Simulation summary

When Y4AsSe3 (I4/mmm, #139) is calculated with r²SCAN, the net spin moment is 0.00 Bohr magnetons per atom.
When NaLi4LuSi2O8 (Pbcm, #57) is calculated with r²SCAN, at 300 K with vibrations, the r2SCAN volume at 300 K including vibrational effects is 10.57 Å³ per atom.
When RbSbS2 (P-1) is calculated with r²SCAN, the m_h* along the heaviest direction is 12.491 m₀, the splitting between the top two valence bands at the VBM is 0.14 eV and the maximum electron or hole effective mass over all directions is 12.49 m₀.
When LiTlTe (F-43m, #216) is calculated with HSE, the computed minimum direct band gap is 1.20 eV.